Simulation summary

According to vdW-DF-cx, omeiite (OsAs2) has a formation energy from the elements of -0.22 eV atom⁻¹.
According to MACE-MPA-0 (a learned potential that was trained on PBE), at its own relaxed structure and not DFT's, CsCl-type PdLu has a formation energy from the elements of -0.97 eV atom⁻¹.
When Bi2Se3 (R-3m) is measured, the formation enthalpy is -140.2 kJ/mol, or -0.2906 eV/atom. At the r²SCAN level, rhombohedral Bi2Se3 shows a formation energy from the elements of -0.43 eV atom⁻¹.
Measurements on Mg2Pb (Fm-3m) find a formation enthalpy of -52.72 kJ/mol. According to RPA, Mg2Pb [Fm-3m] (on the r2SCAN structure) has a formation energy from the elements of -0.18 eV atom⁻¹.